ScInGa2O6 [R3], R3 order with 75% unlike pairs by DFT (PBE) (remark: doubtful: it includes the strain energy of another functional's geometry) -> energy difference ΔE with respect to the R3 arrangement having 25% dissimilar-atom pairs 13.64 meV/atom